Calculated properties

hydroxylated bixbyite In2O3(111), with 3.4 bridging OH per nm², band of the In-O stretch of OH bonded to Hf and In (mixed with the skeletal bend at Hf bonded to three Cl and two O; skeletal bend at OH bonded to three In; one mode per cell) at the reacting site after the step O-H* + HfCl4 → O-HfCl3* + HCl, 1.8 nm² cell
functional: r2SCAN+rVV10
remark: the product may have lower forms; less sure, as it couples to atoms that were held
fraction of the band's vibrational character from the assigned motion: 24 %

AlN(10-10) with NH2 and H coadsorbed one per site on all first-layer Al and N atoms respectively, band of the rock of NH2 bonded to Al (2 modes per cell) at the reacting site before the step N-H* + SiMe3(NMe2) → N-SiMe3* + HNMe2, lateral cell size 0.9 nm²
functional: r2SCAN+rVV10
remark: less sure, as it couples to atoms that were held
fraction of the band's vibrational character from the assigned motion: 77 %

Si(100)-(2×1), with one H on each dimer atom, band of the antisymmetric deformation of CH3 bonded to N (mixed with the antisymmetric deformation of CH3 bonded to C; the lower in wavenumber of 2 such; one mode per cell) at the reacting site after the step Si-H* + Hf(NEtMe)4 → Si-NEtMe* + HfH(NEtMe)3, 1.2 nm² cell
functional: r2SCAN+rVV10
remark: the product may have lower forms
fraction of the band's vibrational character from the assigned motion: 66 %

α-cristobalite SiO2(101) surface with 4.9 single silanol groups per nm², band of the bend of OH bonded to Mo (mixed with the bend of OH bonded to Si; one mode per cell) at the reacting site after the step O-MoCl4* + H2O → O-MoCl3(OH)* + HCl (earlier: MoCl5 binds at O-H and loses Cl as HCl), lateral cell size 1.6 nm²
functional: r2SCAN+rVV10
remark: the product may have lower forms
fraction of the band's vibrational character from the assigned motion: 63 %

adsorbate-free Ru(0001), band of the rock of CH3 bonded to N (the highest in wavenumber of 3 such; one mode per cell) at the reacting site before the step NMe2* + H* → HNMe2 (earlier: HNMe2 dissociates at a bond to H), lateral cell size 1.0 nm²
functional: r2SCAN+rVV10
fraction of the band's vibrational character from the assigned motion: 71 %

hydroxylated m-HfO2(-111) surface (OH coverage: 2.3 nm⁻² terminal, 2.3 nm⁻² bridging), band of the skeletal bend at C bonded to Mo and O (mixed with the skeletal bend at Mo bonded to five C and O; skeletal bend at O bonded to C and Hf; the highest in wavenumber of 3 such; 2 modes per cell) at the reacting site after the step Mo(CO)6 → Mo(CO)5* + CO, lateral cell size 1.3 nm²
functional: r2SCAN+rVV10
remark: the product may have lower forms
fraction of the band's vibrational character from the assigned motion: 41 %

β-Si3N4(0001) with 6.0 NH2 and 6.0 NH per nm², band of the rock of CH3 bonded to N (mixed with the rock of CH3 bonded to C; the higher in wavenumber of 2 such; 3 modes per cell) at the reacting site after the step N-H* + Hf(NEtMe)4 → N-Hf(NEtMe)3* + HNEtMe, 1.5 nm² cell
functional: r2SCAN+rVV10
remark: the product may have lower forms
fraction of the band's vibrational character from the assigned motion: 38 %

clean GaN(0001)-2×2 with Ga adatoms, band of the symmetric stretch of H bonded to two Ga (mixed with the antisymmetric stretch of H bonded to two Ga; one mode per cell) at the reacting site after the step H2O(g) → OH* + H* (at an adatom and the nearest rest atom (bare Ga and bare Ga)), lateral cell size 1.0 nm²
functional: r2SCAN+rVV10
remark: the product may have lower forms
fraction of the band's vibrational character from the assigned motion: 51 %

2×1-reconstructed (100) face of germanium with one hydrogen atom chemisorbed on every dimer atom, band of the skeletal bend at N bonded to two C and Hf (mixed with the torsion of CH3 bonded to C; skeletal bend at Hf bonded to Ge and three N; the 3rd highest in wavenumber of 3 such; one mode per cell) at the reacting site after the step Ge-H* + Hf(NEtMe)4 → Ge-Hf(NEtMe)3* + HNEtMe, lateral cell size 1.3 nm²
functional: r2SCAN+rVV10
remark: the product may have lower forms
fraction of the band's vibrational character from the assigned motion: 37 %

hydroxylated α-Al2O3(0001), with 15.3 bridging OH per nm², band of the Al-O stretch of OH bonded to two Al (one mode per cell) at the reacting site after the step O-H* + MoF6 → O-MoF5* + HF, 1.4 nm² cell
functional: r2SCAN+rVV10
remark: the product may have lower forms; less sure, as it couples to atoms that were held
fraction of the band's vibrational character from the assigned motion: 48 %

H-terminated Si0.5Ge0.5(100)-(2×1) (one H per dimer atom), band of the bend of SiH bonded to two Ge and Si (mixed with the bend of SiH bonded to three Ge; 5 modes per cell), lateral cell size 1.2 nm²
functional: r2SCAN+rVV10
remark: one random arrangement of the alloy
fraction of the band's vibrational character from the assigned motion: 65 %

H-terminated diamond(111) (one H per surface C atom), band of the umbrella of CH3 bonded to Si (mixed with the bend of CH bonded to three C; 2 modes per cell) at the reacting site after the step C-H* + SiMe3(NMe2) → C-SiMe3* + HNMe2, lateral cell size 0.9 nm²
functional: r2SCAN+rVV10
remark: the product may have lower forms
fraction of the band's vibrational character from the assigned motion: 62 %